Crystal & Symmetry & System & Theory & Remark & Result \\
\hline
NiSi$_2$ & Fm$\bar{3}$m, No. 225 & fluorine displaced off-center from the silicon lattice site & r²SCAN & not checked against measurements; the real crystal may never be dilute in its defects & formation energy relative to the most stable F site in the extreme Ni-rich limit, where a native defect has zero formation energy 0.00 eV; formation energy relative to the most stable F site in the extreme Si-rich limit, where a native defect has zero formation energy 0.64 eV; formation energy above that of the most favorable F site, for chemical potentials at the middle of their allowed range 0.00 eV \\
VSi2 & P6222 & off-center F on V's site & RPBE & not checked against measurements & formation energy relative to the most stable F site in the extreme V-rich limit, where a native defect has zero formation energy 2.23 eV; formation energy relative to the most stable F site in the extreme Si-rich limit, where a native defect has zero formation energy 0.00 eV; formation energy above that of the most favorable F site, for chemical potentials at the middle of their allowed range 0.00 eV \\
CuAl$_2$ & I4/mcm, No. 140 & F in an interstitial position (F$_{\mathrm{i}}$) & r²SCAN & not checked against measurements & formation energy relative to the most stable F site in the extreme Cu-rich limit, where a native defect has zero formation energy 0.00 eV; formation energy relative to the most stable F site in the extreme Al-rich limit, where a native defect has zero formation energy 0.00 eV; formation energy above that of the most favorable F site, for chemical potentials at the middle of their allowed range 0.00 eV \\
Mo$_3$Al & Pm$\bar{3}$n, No. 223 & fluorine displaced off-center from the molybdenum lattice site & r²SCAN & not checked against measurements & formation energy relative to the most stable F site in the extreme Mo-rich limit, where a native defect has zero formation energy 1.03 eV; formation energy relative to the most stable F site in the extreme Al-rich limit, where a native defect has zero formation energy 0.00 eV; formation energy above that of the most favorable F site, for chemical potentials at the middle of their allowed range 0.21 eV \\